First-principles data

According to DFT (r2SCAN), Ru2PdSi2 (P4/mbm, #127) has a density of 9.117 g/cm³, a mean distance to the nearest neighbour of 2.472 Å, a lattice constant a of 6.842 Å, a lattice constant c of 2.838 Å and a mean distance from the Ru site to its 13 nearest neighbours of 2.707 Å.
At the DFT (r2SCAN) level, GaSH (P-6m2) shows a density of 4.740 g/cm³, a mean distance to the nearest neighbour of 2.198 Å, a lattice constant a of 3.405 Å, a lattice constant c of 3.585 Å and a mean distance from the Ga site to its 3 nearest neighbours of 1.966 Å.
According to DFT (r2SCAN), AgBeAs (P63/mmc, #194) has a density of 6.314 g/cm³, a mean distance to the nearest neighbour of 2.451 Å, a lattice constant a of 3.782 Å, a lattice constant c of 8.143 Å and a mean distance from the Ag site to its 14 nearest neighbours of 3.099 Å.
At the DFT (r2SCAN) level, Zr4CN (I-4m2, #119) shows a density of 6.387 g/cm³, a mean distance to the nearest neighbour of 2.267 Å, a lattice constant a of 4.577 Å, a lattice constant c of 9.700 Å and a mean distance from the Zr site to its 3 nearest neighbours of 2.285 Å.